[HSE06 on r2SCAN geometries] In-Ga-Zn oxide (amorphous, 3:2:1 metal atomic ratio), O atom (bonded to 2 In and 1 Ga at 1.81 to 2.13 Å), sample 4, generated by quenching, no defect introduced (remark: such values missed their lab check; a learned potential made the glass): ¹⁷O quadrupole coupling constant (C_Q) = 5.65 MHz
[HSE06 on r2SCAN geometries] In-Ga-Zn oxide (amorphous, 1:4:1 metal atomic ratio), O atom (bonded to 3 Ga at 1.84 to 1.91 Å) (the 3rd highest in coupling of 3 such), sample 4, generated by quenching, no defect introduced (remark: such values missed their lab check; a learned potential made the glass): ¹⁷O quadrupole coupling constant (C_Q) = 4.13 MHz
[LAK on r2SCAN geometries] In-Ga-Zn oxide (amorphous, 2:1:3 metal atomic ratio), O atom (bonded to 2 In, 1 Ga and 1 Zn; 2.81 Å from the defect) at interstitial H (charge -1; as a hydroxyl; nearest metals Zn at 2.4 Å, Ga at 2.4 Å, Zn at 2.4 Å, Zn at 2.7 Å and Ga at 3.1 Å) (remark: such values missed their lab check; a learned potential made the glass; it may ionize in a larger cell; metals trap two of the electrons, and in HSE06 such forms are almost never as stable as charge +1): ¹⁷O quadrupole coupling constant (C_Q) = 3.27 MHz
[LAK on r2SCAN geometries] amorphous In-Ga-Zn oxide (In:Ga:Zn = 5:1:6), O atom (bonded to 1 In and 2 Zn; 3.97 Å from the defect) at interstitial H (charge +1; as a hydroxyl; nearest metals In at 2.4 Å, Zn at 2.5 Å, In at 2.6 Å, In at 2.7 Å and In at 3.0 Å) (remark: such values missed their lab check; a learned potential made the glass): ¹⁷O quadrupole coupling constant (C_Q) = -3.00 MHz
[r²SCAN] In-Ga-Zn oxide (amorphous, 2:3:1 metal atomic ratio), O atom (bonded to 3 In and 1 Ga; 3.71 Å from the defect) at interstitial H (charge +1; as a hydroxyl; nearest metals Ga at 2.3 Å, Zn at 2.5 Å, In at 2.6 Å, Ga at 3.0 Å and In at 3.2 Å) (remark: such values missed their lab check; a learned potential made the glass; the sign means little, as η is near 1): ¹⁷O quadrupole coupling constant (C_Q) = 1.93 MHz, η_Q = 0.92
[r²SCAN] In-Ga-Zn oxide (amorphous, 1:2:1 metal atomic ratio), O atom (bonded to 2 Ga and 1 Zn; 3.17 Å from the defect) at an O vacancy (charge 0; the missing O was bonded to 1 In and 2 Ga; nearest metals Ga at 1.6 Å, Ga at 1.6 Å, In at 2.9 Å, Ga at 3.1 Å and Zn at 3.1 Å) (remark: such values missed their lab check; a learned potential made the glass): ¹⁷O quadrupole coupling constant (C_Q) = -4.83 MHz, η_Q = 0.84
[HSE06 on r2SCAN geometries] In-Ga-Zn oxide (amorphous, 1:3:6 metal atomic ratio), O atom (bonded to 1 Ga and 3 Zn; 3.19 Å from the defect) at an O vacancy (charge +2; the missing O was bonded to 1 Ga and 2 Zn; nearest metals Zn at 1.8 Å, Ga at 2.4 Å, Zn at 2.5 Å, Zn at 2.7 Å and Ga at 2.8 Å) (remark: such values missed their lab check; a learned potential made the glass; includes a lasting rearrangement of the glass): ¹⁷O quadrupole coupling constant (C_Q) = -2.86 MHz
[HSE06 on r2SCAN geometries] amorphous In-Ga mixed oxide with a molar In-to-Ga ratio of 1:2, O atom (neighbours Ga at 1.82 Å (which has 4 O), Ga at 1.89 Å (5 O), Ga at 1.99 Å (5 O); 2.56 Å from the defect) at interstitial H (charge -1; as H on metal; nearest metals Ga at 1.5 Å, Ga at 2.5 Å, Ga at 3.0 Å, Ga at 3.1 Å and Ga at 3.3 Å) (remark: such values missed their lab check; a learned potential made the glass; usually not the lowest form at this charge): ¹⁷O quadrupole coupling constant (C_Q) = 4.49 MHz, η_Q = 0.30
[LAK on r2SCAN geometries] In-Ga-Zn oxide (amorphous, 2:1:2 metal atomic ratio), O atom (bonded to 3 In and 1 Ga; 3.89 Å from the defect) at interstitial H (charge -1; as a hydroxyl; nearest metals Zn at 2.6 Å, In at 2.6 Å, In at 2.9 Å, In at 2.9 Å and In at 3.0 Å) (remark: such values missed their lab check; a learned potential made the glass; it may ionize in a larger cell; metals trap two of the electrons, and in HSE06 such forms are almost never as stable as charge +1): ¹⁷O quadrupole coupling constant (C_Q) = -3.11 MHz
[r²SCAN] amorphous Ga-Zn mixed oxide with a molar Ga-to-Zn ratio of 2:1, O atom (bonded to 3 Ga at 1.81 to 1.97 Å), sample 8, generated by quenching, no defect introduced (remark: such values missed their lab check; a learned potential made the glass): ¹⁷O quadrupole coupling constant (C_Q) = 4.71 MHz, η_Q = 0.45
[HSE06 on r2SCAN geometries] amorphous In-Zn mixed oxide with a molar In-to-Zn ratio of 1:2, O atom (bonded to 1 In and 3 Zn; to 4 Zn without the defect; 2.11 Å from the defect) at an O vacancy (charge +2; the missing O was bonded to 1 In and 3 Zn; nearest metals Zn at 1.6 Å, Zn at 2.2 Å, Zn at 2.2 Å, In at 3.2 Å and In at 3.3 Å) (remark: such values missed their lab check; a learned potential made the glass; includes a lasting rearrangement of the glass): ¹⁷O quadrupole coupling constant (C_Q) = 2.10 MHz
[HSE06 on r2SCAN geometries] amorphous Ga-Zn mixed oxide with a molar Ga-to-Zn ratio of 1:1, O atom (bonded to 1 Ga and 2 Zn at 1.84 to 1.96 Å), sample 3, generated by quenching, no defect introduced (remark: such values missed their lab check; a learned potential made the glass): ¹⁷O quadrupole coupling constant (C_Q) = 3.63 MHz
[r²SCAN] amorphous In-Zn mixed oxide with a molar In-to-Zn ratio of 2:1, O atom (bonded to 3 In and 1 Zn at 1.94 to 2.35 Å) (the lower in coupling of 2 such), sample 3, generated by quenching, no defect introduced (remark: such values missed their lab check; a learned potential made the glass): ¹⁷O quadrupole coupling constant (C_Q) = 0.55 MHz, η_Q = 0.71
[LAK on r2SCAN geometries] amorphous In-Ga-Zn oxide (In:Ga:Zn = 3:1:1), O atom (bonded to 4 In; 3.77 Å from the defect) at an O vacancy holding two H (charge +2; as one H on metal and a hydroxyl; the missing O was bonded to 4 In; nearest metals In at 2.1 Å, In at 2.5 Å, In at 2.6 Å, In at 3.1 Å and In at 3.7 Å) (remark: such values missed their lab check; a learned potential made the glass): ¹⁷O quadrupole coupling constant (C_Q) = -1.21 MHz
[r²SCAN] amorphous In-Ga oxide (In:Ga = 2:1), O atom (bonded to 2 In and 1 Ga; 2.45 Å from the defect) at an O vacancy holding two H (charge +2; as one H on metal and a hydroxyl; the missing O was bonded to 4 In; nearest metals In at 2.1 Å, In at 2.2 Å, In at 2.5 Å, In at 2.6 Å and Ga at 3.6 Å) (remark: such values missed their lab check; a learned potential made the glass): ¹⁷O quadrupole coupling constant (C_Q) = 4.17 MHz, η_Q = 0.79
[r²SCAN] In-Ga-Zn oxide (amorphous, 1:3:2 metal atomic ratio), O atom (bonded to 2 Ga and 1 Zn; 1.94 Å from the defect) at interstitial H (charge -1; as a hydroxyl; nearest metals Ga at 2.3 Å, Zn at 2.4 Å, Zn at 2.7 Å, In at 2.8 Å and Ga at 2.8 Å) (remark: such values missed their lab check; a learned potential made the glass; metals trap two of the electrons, and in HSE06 such forms are almost never as stable as charge +1; includes a lasting rearrangement of the glass): ¹⁷O quadrupole coupling constant (C_Q) = 4.19 MHz, η_Q = 0.28
[r²SCAN] In-Ga-Zn oxide (amorphous, 1:1:2 metal atomic ratio), O atom (neighbours Ga at 1.90 Å (which has 4 O), Ga at 1.90 Å (4 O), Ga at 2.04 Å (4 O); 2.67 Å from the defect) at an O vacancy with one H 3.1 Å away (charge -1; as H on metal; the missing O was bonded to 2 Ga and 1 Zn; the metals nearest to the vacant site are In at 1.8 Å, Zn at 2.1 Å, Ga at 2.7 Å, In at 3.0 Å and Ga at 3.1 Å) (remark: such values missed their lab check; a learned potential made the glass; it may ionize in a larger cell; metals trap two of the electrons, and in HSE06 such forms are almost never as stable as charge +1): ¹⁷O quadrupole coupling constant (C_Q) = 5.41 MHz, η_Q = 0.40
[HSE06 on r2SCAN geometries] amorphous In-Ga oxide (In:Ga = 1:5), O atom (bonded to 3 Ga at 1.89 to 1.90 Å), defect-free, quenched sample 4 (remark: such values missed their lab check; a learned potential made the glass): ¹⁷O quadrupole coupling constant (C_Q) = 4.84 MHz
[LAK on r2SCAN geometries] amorphous Ga-Zn mixed oxide with a molar Ga-to-Zn ratio of 5:1, O atom (bonded to 3 Ga; 2.16 Å from the defect) at an O vacancy holding one H (charge +1; as H on metal; the missing O was bonded to 3 Ga; nearest metals Ga at 1.8 Å, Ga at 1.8 Å, Ga at 2.0 Å, Zn at 2.9 Å and Ga at 3.0 Å) (remark: such values missed their lab check; a learned potential made the glass): ¹⁷O quadrupole coupling constant (C_Q) = 4.80 MHz
[r²SCAN] amorphous Ga-Zn mixed oxide with a molar Ga-to-Zn ratio of 1:2, O atom (bonded to 1 Ga and 3 Zn; 3.55 Å from the defect) at interstitial H (charge -1; as a hydroxyl; nearest metals Zn at 2.5 Å, Ga at 2.5 Å, Zn at 2.6 Å, Ga at 2.7 Å and Zn at 2.8 Å) (remark: such values missed their lab check; a learned potential made the glass; it may ionize in a larger cell; metals trap two of the electrons, and in HSE06 such forms are almost never as stable as charge +1): ¹⁷O quadrupole coupling constant (C_Q) = -1.78 MHz, η_Q = 0.11
[HSE06 on r2SCAN geometries] amorphous In-Zn mixed oxide with a molar In-to-Zn ratio of 1:1, O atom (bonded to 4 In; 2.62 Å from the defect) at interstitial H (charge -1; as H on metal; nearest metals In at 1.9 Å, In at 2.0 Å, In at 2.6 Å, In at 3.2 Å and In at 3.5 Å) (remark: such values missed their lab check; a learned potential made the glass; usually not the lowest form at this charge): ¹⁷O quadrupole coupling constant (C_Q) = -2.61 MHz
[r²SCAN] amorphous Ga-Zn oxide (Ga:Zn = 1:5), O atom (bonded to 1 Ga and 2 Zn; 3.00 Å from the defect) at an O vacancy with one H 2.3 Å away (charge -1; as H on metal; the missing O was bonded to 1 Ga and 3 Zn; the metals nearest to the vacant site are Zn at 1.3 Å, Ga at 1.5 Å, Zn at 2.0 Å, Zn at 2.4 Å and Zn at 3.5 Å) (remark: such values missed their lab check; a learned potential made the glass; metals trap two of the electrons, and in HSE06 such forms are almost never as stable as charge +1): ¹⁷O quadrupole coupling constant (C_Q) = 3.80 MHz, η_Q = 0.06
[r²SCAN] amorphous-phase InGaZnO₄, O atom (bonded to 2 Ga and 1 Zn; to 1 In, 1 Ga and 1 Zn without the defect; 3.65 Å from the defect) at an O vacancy holding two H (charge 0; as one H on metal and a hydroxyl; the missing O was bonded to 3 In; nearest metals In at 2.0 Å, In at 2.2 Å, In at 2.3 Å, Zn at 3.0 Å and In at 3.2 Å) (remark: such values missed their lab check; a learned potential made the glass; includes a lasting rearrangement of the glass): ¹⁷O quadrupole coupling constant (C_Q) = 4.54 MHz, η_Q = 0.22
[LAK on r2SCAN geometries] In-Ga-Zn oxide (amorphous, 10:1:1 metal atomic ratio), O atom (bonded to 4 In; 2.75 Å from the defect) at an O vacancy (charge 0; the missing O was bonded to 4 In; nearest metals In at 1.8 Å, In at 2.0 Å, In at 2.4 Å, In at 2.7 Å and In at 3.9 Å) (remark: such values missed their lab check; a learned potential made the glass): ¹⁷O quadrupole coupling constant (C_Q) = 3.52 MHz